DFT results

r2SCAN meta-GGA predicts that IrAl(110) / TaN(0001) (WC type, Ta-terminated) coincidence interface containing interstitial O (1.14 nm² of interface per solute atom, surface cell ratio 9:16, relative rotation 5.9°, residual TaN strain -0.4% / -4.2%) (remark: not checked against measurements; an idealized interface, with no sites tried inside the TaN; the host has moments that may be an artifact; the conductor would break within itself first) has a free-surface segregation energy from an interstitial site in bulk IrAl (negative if bound), solute on the TaN fracture surface of -6.65 eV.

HSE06 on r2SCAN geometries gives an O atom (bonded to 1 In, 2 Ga and 1 Zn; 2.90 Å from the defect) at an O vacancy (charge +2; the missing O was bonded to 2 In and 1 Ga; nearest metals Ga at 2.1 Å, In at 2.5 Å, In at 2.5 Å, Ga at 2.6 Å and Ga at 3.3 Å) in amorphous form of InGaZnO4 (remark: such values missed their lab check; a learned potential made the glass) a ¹⁷O C_Q of 2.33 MHz.

r2SCAN meta-GGA predicts that an O atom (bonded to 4 In; 3.53 Å from the defect) at an O vacancy (charge +2; the missing O was bonded to 4 In; nearest metals In at 1.9 Å, In at 2.3 Å, In at 2.6 Å, In at 2.8 Å and In at 3.0 Å) in amorphous In2O3 (remark: such values missed their lab check; a learned potential made the glass) has a ¹⁷O C_Q of -2.03 MHz and an EFG tensor asymmetry of 0.30.

transition-state theory on r2SCAN+rVV10 predicts that the reaction Si2H6(g) + H* → SiH3* + SiH4(g) (exchange with a surface group; the molecule's Si atom gives one of its own H atoms to the leaving group, and takes the surface's) at a surface Si atom on H-covered Si(001)-2×1, with one P atom just under the site (2.36 nm² cell) (remark: not checked against measurements) has a common logarithm of the barrier-crossing frequency per free site, in s⁻¹, from the gas at 1 Torr and 400 °C of -9.8, a common logarithm of the barrier-crossing frequency per free site, in s⁻¹, from the gas at 1 Torr and 600 °C of -6.9, a common logarithm of the barrier-crossing frequency per free site, in s⁻¹, from the gas at 1 Torr and 800 °C of -5.1, a common logarithm of the barrier-crossing frequency per free site, in s⁻¹, from the gas at 1 Torr and 1000 °C of -3.8, a log10 of the rate constant in s⁻¹ from the adsorbed state at 400 °C of -1.2 and a log10 of the rate constant in s⁻¹ from the adsorbed state at 600 °C of 2.0.

r2SCAN molecular dynamics gives a recoil event initiated on the silicon sublattice of cubic Si (space group Fd-3m) (primary knock-on atom with 4 bonds to Si, directed along [0.03 -1 0.37], 43° from head-on with a bonded neighbor, aimed 1.2 Å wide of the Si atom 4.3 Å ahead, 144-atom system at 0 K) (remark: not checked against measurements; may be too low, as the damage wasn't relaxed) a minimum recoil energy to leave any persistent lattice defect of 15.0 eV and a threshold displacement energy for Frenkel pair formation (not necessarily involving the struck atom) of 15.0 eV.

transition-state theory on r2SCAN+rVV10 gives MoOCl4 adsorbed on a full inhibitor layer of acetic acid (bound by AcOH → C2H3O* + O* + ½ H2; 3.9 per nm²) on bare molybdenum(110) (lateral cell area: 1.54 nm²) (remark: not checked against measurements; with estimated vibrations) an Arrhenius activation energy for molecular desorption (400 °C) of 2.01 eV, a lg(A/s⁻¹) for desorption of the undissociated molecule, T = 400 °C of 17.6, a log10 of the molecular desorption rate constant in s⁻¹ at 250 °C of -1.8, a log10 of the molecular desorption rate constant in s⁻¹ at 400 °C of 2.5 and a log10 of the molecular desorption rate constant in s⁻¹ at 550 °C of 5.2.

r2SCAN meta-GGA gives the Σ27 (115)[1-10] symmetric tilt grain boundary in fluorite NiSi2 a r_max of interstitial sites (site centre to nearest nucleus) of 2.44 angstrom.

HSE06 hybrid DFT predicts that the Σ59 (553)[1-10] symmetric tilt grain boundary in diamond-cubic C (remark: from thin grains and few k-points, so it can be tenths of an eV off) has a calculated band gap of 5.41 eV, a highest occupied level relative to the bulk valence band maximum of -0.25 eV and a lowest unoccupied state energy referenced to the bulk conduction-band minimum of -0.20 eV.

B3LYP-D4/C-PCM predicts that the In(OH)2(H2O)-PH2 + H2O2 reaction in water (In–P bond oxidation, cluster model of InP) (3 additional explicit water molecules, 1 M etchant, stepwise oxidation) (remark: this method missed its lab check; the metal has fewer neighbors than in many solids, so may react far more easily than its film; the metal may hold too few waters; ωB97M-V's barriers on metals are below measured ones) has a Gibbs energy change at 25 °C on going from the structure at the foot of the ωB97M-V barrier to the one at its top of 98.0 kJ/mol.

ωB97M(2)//PBE0-D3(BJ) gives the gas-phase reaction Rh(thd)(C2H4)2 + NH3 → Rh(NH2)(C2H4)2 + Hthd (thd: 2,2,6,6-tetramethyl-3,5-heptanedionato) (remark: not checked against measurements) a reaction enthalpy ΔH_r at T = 298 K of 180.7 kJ/mol.

RPBE//rev-vdW-DF2 predicts that the splitting of an adsorbed C2H2 molecule into 2 CH adspecies on Ni(111) has an activation energy from the adsorbed reactant of 1.09 eV and a transition-state energy referenced to the vapor-phase reactant of -0.90 eV.

r2SCAN meta-GGA predicts that Ni replacing Si (NiSi) in zinc-blende GeSi has a no. of unpaired electrons for defect charge -1 of 1 and a Ni site-projected magnetic moment inside the PAW augmentation sphere, defect charge -1 of 0.49 μ_B.